clean CoSi2(111) surface with Si–Co–Si trilayer termination, surface Co atom (bonded to 7 Si, and to I of the adsorbate; 0.5 Å below the adsorbate-free surface's top heavy atom; one of 3 alike) beside intact adsorbed SiI4, adsorbed at an areal density of 0.91/nm²
functional: r2SCAN on r2SCAN+rVV10 geometries
remark: at best metastable, as a reacted form is lower
Bader charge of Co (ground state): -0.90 e
Bader charge of Co (with the core hole, counting its charge): -0.63 e

bare Co(0001) surface, surface Co atom (bonded to 9 Co, and to F of the adsorbate; 0.1 Å above the adsorbate-free surface's top heavy atom; one of 3 alike) beside reacted CF2 (split into CF (on Co) and F (on Co)), adsorbed at an areal density of 1.19/nm²
functional: r2SCAN on r2SCAN+rVV10 geometries
remark: other products may be lower
Bader charge of Co (ground state): 0.20 e
Bader charge of Co (with the core hole, counting its charge): 0.06 e
local spin moment of Co (ground state): 1.96 μB
local spin moment of Co (with the core hole): 0.60 μB